Computed values

| crystal | space group | system | functional | single-axis r.m.s. vibration amplitude of zinc at 298 K calculated with the PBEsol functional [angstrom] |
|---|---|---|---|---|
| Zn2Ni4Y3 | Amm2 | element: Zn | PBEsol, harmonic | 0.094 |